We ran PET-OMAD-S (machine-learned potential) on Au₃CuSn₄ in C2/m and found that its bulk elastic modulus is 85 GPa.
When neutral interstitial Li in ordered Sn₀.₂₅Si₀.₇₅ in P4̄m2 (32-atom cell, Si-rich) is calculated with PBE, the formation energy E_f is 0.07 eV.
We ran HSE06@PBE on a neutral S vacancy (5-fold site) in PbSnS2 in Amm2 (24-atom cell) and found that its calculated largest gap near E_F is 0.582 eV and its calculated E_LUMO − E_HOMO is 0.473 eV. In experiments on undoped PbSnS2 (Pnma), the optical gap is 1.05 eV.
When NaLiSn₄As₄ in P2/m is calculated with PBE, the bulk elastic modulus is 33 GPa.
When CuNi₃Zn₄ in I4/mmm is calculated with LDA, the cell volume per atom is 11.2 Å³/atom.
We ran PBE on Cs₂NiPd₂Se₄ in Fmmm and found that its mixing energy relative to Cs₂Ni₃Se₄ and Cs₂Pd₃Se₄ in the Fmmm structure is -3.658 meV/atom, its G_VRH is 5.14 GPa, its polycrystalline Young's modulus (Hill) is 13.91 GPa, its maximum zone-centre vibrational frequency of the computational cell is 291.2 1/cm, its ν (Hill average) is 0.354 and its polycrystalline P-wave velocity is 2.106 km s⁻¹.
We ran LDA on a sheet of ScVAs2Br2 in Pm (2 layers) (remark: doubtful) and found that its EA is 5.20 eV.
We ran RPBE on Nb5CrGa2 in P-4m2 and found that its magnetization M is 0.20 μ_B/atom.
When an I-for-S substitution in Mo₂SSe₂Te in P3m1 (1 in 4) is calculated with HSE06, the calculated largest gap near E_F is 0.559 eV, the calculated E_LUMO − E_HOMO is 0.000 eV and the largest atomic spin magnetic moment is 0.307 μ_B.
We ran PW91 on neutral interstitial O in Si₇C in Amm2 (32-atom cell) and found that its density of electronic states g(E) within roughly 0.4 eV on either side of the Fermi level is 0.090 states/eV per atom.
When Y2Ga4ScAlN8 in P3m1 is calculated with PBE (remark: doubtful: it includes the strain energy of another functional's geometry), the enthalpy of formation is -1.00 eV/atom.
When the Ta₃CN₂(010) surface in Amm2 (18.3 Å film) is calculated with LDA (remark: doubtful: it includes the strain energy of another functional's geometry), the surface energy per unit area is 3.80 J m-2.
We ran RPBE on Cd substituting for Ga in InGaZnO4 in R3m (1 in 4) and found that its net spin magnetisation per cell is 0.995 μ_B and its largest atomic spin magnetic moment is 0.232 μ_B.
When ordered Al₀.₂₅In₀.₇₅P in P4̄3m is calculated with PBEsol, the transverse sound velocity v_t of the polycrystalline aggregate is 2.864 km s⁻¹ and the Debye temperature from elastic wave velocities is 329.9 K.
We ran PBE on a neutral vacancy on the Hf sublattice in baddeleyite-type HfO₂ (24-atom cell, O-rich) and found that its formation energy E_f is 5.78 eV.
We ran PET-OMat-S+D3(BJ) (machine-learned potential) on In₂Al₃GaN₆ in Cm and found that its G_VRH is 89.42 GPa, its polycrystalline Young's modulus (Hill) is 227.6 GPa, its maximum zone-centre vibrational frequency of the computational cell is 736.2 1/cm, its mixing energy relative to InGa₂N₃ and InAl₂N₃ in the Cm structure is -0.208 meV/atom, its ν (Hill average) is 0.272 and its calculated Vickers hardness (empirical relation) is 13.50 GPa.